Calculated properties

[r²SCAN] amorphous oxide with a metal composition of In:Ga:Zn = 5:1:3, O atom (bonded to 3 In and 1 Zn; 2.80 Å from the defect) at an O vacancy (charge 0; the missing O was bonded to 3 In and 1 Zn; nearest metals In at 1.7 Å, In at 1.8 Å, In at 2.7 Å, Zn at 2.7 Å and In at 3.6 Å) (remark: such values missed their lab check; a learned potential made the glass): quadrupole coupling C_Q of ¹⁷O = 2.56 MHz, field-gradient asymmetry η = 0.86
[LDA] AlN (wurtzite), Zn content 4.17% and Hf content 4.17% of cation sites, stress-free, one quasi-random Al44Zn2Hf2N48 cell (remark: the same calculation in r2SCAN+rVV10 missed its lab check): electromechanical coupling kt² = 9.2 %
[optB88-vdW//rev-vdW-DF2] dissociation of an adsorbed C6 chain into CCCCC* and C* on the Ru(101̄5) surface, chain-C6: a chain of bare carbon atoms (remark: not checked against measurements): reaction energy (each species adsorbed separately) = 0.03 eV
[r²SCAN-D4//ωB97X-D3(BJ)] reaction SnF₃Br(g) + e⁻ → SnF₂Br(g) + F⁻(g) (remark: not checked against measurements): thermochemical threshold energy at 0 K = 1.19 eV